{"compound": "NbAlF₃", "space_group": "Pm-3m", "system": "on the lattice of NbInF3", "method": "r2SCAN meta-GGA", "N(E) within ~0.2 eV of EF [states/eV per atom]": 1.354}
{"compound": "Ba₂Ag₄InSi₃", "space_group": "P-4m2", "method": "HSE03", "volume per atom [Å3/atom]": 23.2}
{"compound": "Rb2PbF2I4", "space_group": "I4/mmm", "method": "SevenNet-l3i5 (machine-learned potential)", "volume per atom [Å3/atom]": 38.1}
{"compound": "ordered GaTe₀.₂₅Se₀.₇₅", "space_group": "P6₃mc", "system": "+1.5% uniaxial strain along [1-100], other dimensions held", "method": "rev-vdW-DF2", "remark": "doubtful: the gap is so narrow that the bands may be inverted", "electron effective mass m* [m₀]": 0.06}
{"compound": "Co₂PtCu₂", "space_group": "R-3m", "method": "SevenNet-0 (machine-learned potential)", "remark": "without LO-TO splitting", "highest optical phonon frequency at Γ [cm-1]": 244}
{"compound": "Ni₇Pd₂", "space_group": "P-31m", "method": "r2SCAN meta-GGA", "net magnetization [Bohr magnetons per atom]": 0.66}
{"compound": "GeSnC", "space_group": "Fdd2", "method": "r2SCAN meta-GGA", "theoretical bandgap [eV]": 0.00}
{"compound": "Hg₄Zn₂S₃Te₃", "space_group": "P3m1", "method": "SOGGA", "C44 [GPa]": 13.32, "isotropic Poisson ratio (VRH)": 0.360, "polycrystalline longitudinal sound velocity [km/s]": 3.265, "transverse acoustic velocity vT in polycrystalline form [km/s]": 1.527, "θD from the mean sound velocity [K]": 170.0}
{"compound": "Ru6Cu2IrCo6", "space_group": "Cm", "system": "-0.8% uniaxial strain along [001]", "method": "HSE06 hybrid DFT", "remark": "not the ground state", "theoretical bandgap [eV]": 0.00}
{"compound": "TiPt₂S₂Se₄", "space_group": "P3m1", "method": "HSEsol", "theoretical direct band gap [eV]": 0.473}
{"compound": "NiPtSi₂", "space_group": "Pmc2₁", "method": "SevenNet-l3i5 (machine-learned potential)", "Hill-averaged shear modulus GH [GPa]": 50.04, "modulus of elasticity (Hill average) [GPa]": 136.4, "isotropic Poisson ratio (VRH)": 0.363, "polycrystalline longitudinal sound velocity [km/s]": 4.972, "transverse acoustic velocity vT in polycrystalline form [km/s]": 2.306, "θD from the mean sound velocity [K]": 323.4}
{"compound": "YPdSi", "space_group": "P6₃/mmc", "method": "OFR2", "volume per atom [Å3/atom]": 19.3}